DFT results

1. Bi2O2ClBr, two-dimensional (2D) nanosheet: DFT (r2SCAN) EA 4.67 eV
2. LaYAl2O6 (space group Pmma), Pmma configuration, 67% heteroatomic pairs: DFT (r2SCAN) theoretical density 5.967 g cm⁻³, average nearest-neighbor distance 1.982 Å, unit cell dimension a 7.467 Å, b 5.289 Å, c-axis lattice parameter 5.324 Å
3. C3H9ISn (space group P21/m), pressure: 1.5 GPa: PET-OMAD-S+D3(BJ) (machine-learned potential) lowest q = 0 optical phonon frequency ν_opt (minus sign if imaginary) -145.5 cm⁻¹
4. Mn2Au4Ag3 (space group C2/m): DFT (r2SCAN) enthalpy of formation -0.17 eV per atom
5. VFe4AlSi2 (space group R3m), R3m configuration, 25% heteroatomic pairs: vdW-DF2 density of states within about 0.4 eV of the Fermi energy 0.470 states/eV per atom
6. BaCa2Hg4 (space group Immm): AM05 (remark: doubtful: it includes the strain energy of another functional's geometry) enthalpy of formation -0.51 eV per atom
7. SrEu4Mg (space group P4/mmm): hybrid DFT (HSE06) density of states within about 0.2 eV of the Fermi energy 0.847 states/eV per atom, electron spin polarization in an energy window around EF 15.62 %, G_VRH 9.13 GPa, aggregate Young's modulus Y (VRH) 22.32 GPa, single-crystal elastic constant C11 24.45 GPa, single-crystal elastic constant C12 6.65 GPa
8. NbMnSb (space group P4/nmm): PBEsol+DMFT computed bandgap energy 0.00 eV
9. CaCu2HfS4 (space group I222), pressure: 3 GPa: SCAN computed bandgap energy 0.33 eV
10. Pd4In3Sn3 (space group P3m1): PET-OMat-S (machine-learned potential) mean atomic volume 22.1 Å3/atom
11. CrPt4 (space group P-1), under biaxial strain of -1.2% in the (100) plane: DFT-LDA net magnetization 0.00 μB/atom
12. Mo4CuPt2Ni (space group Amm2): MACE-MPA-0 (machine-learned potential) enthalpy of formation -0.06 eV per atom